DFT results

Compound  Functional  Remark  Rate constant kex(25 °C) per path for exchange with a surface atom [s⁻¹]  Rate constant kex(100 °C) per path for exchange with a surface atom [s⁻¹]  Rate constant kex(250 °C) per path for exchange with a surface atom [s⁻¹]  Rate constant kex(400 °C) per path for exchange with a surface atom [s⁻¹]
individual Cu ad-atom on Cu(100) whose topmost layer has one in four atoms replaced by Ti  transition-state theory on PBEsol  not checked against measurements; the added element's arrangement is assumed; the prefactor is assumed, and may be tenfold off  7.1e+07  6.7e+08  8.7e+09  3.6e+10